Within r²SCAN+rVV10, an O atom (bonded to 2 Si of the surface) of reacted N2O (split into N2 (on Ni) and O (on Si)) on bare Pnma-NiSi(010) (shortest cell edge along b) (areal coverage of 0.89 per square nanometer) (remark: the thin slab distorts; the surface is metastable, as it has a lower form; other products may be lower) is found to have a distance from adsorbate O to the bonded surface Si atom of 1.70 angstrom and a vertical distance above the highest heavy atom of the adsorbate-free surface of 1.0 angstrom. A surface O atom (bonded to Si, and to O of the adsorbate; 2.5 Å below the adsorbate-free surface's top heavy atom) beside adsorbed atomic O on α-cristobalite SiO$_2$(101) surface with 4.9 F atoms per nm² (areal coverage of 0.61 per square nanometer) was studied in r²SCAN+rVV10 (remark: a bond of the surface opens), where its d_O-Si equals 1.66 angstrom and its O–O bond distance to the adsorbed species equals 1.49 angstrom. Within r²SCAN+rVV10, a surface O atom (bonded to Si, and to Zr of the adsorbate; 0.1 Å above the adsorbate-free surface's top heavy atom) beside reacted Zr(NMe2)4 (turned into C8H26N4Zr (with H2 from the slab, on O)) on 4H-SiC(0001), with one OH on each top Si atom (coverage 1.02 per nm²) (remark: an idealized termination; other products may be lower) is found to have a d_O-Si of 1.63 angstrom and a substrate–adsorbate bond distance d(O–Zr) of 2.06 angstrom. Within r²SCAN, a complex of interstitial oxygen and a substitutional hafnium impurity at the silicon site in beta-Si$_3$N$_4$ (net charge -2, C1 with pseudo-Cs symmetry) is found to have an O–Si bond length at the defect of 1.623 angstrom and a net μ$_{spin}$ of 0 μB.